Formula, Symmetry, Case, Theory, Calculated direct band gap [eV]
HgB2C8N8, P-3m1, at 1 GPa, HSE06+D3, 6.393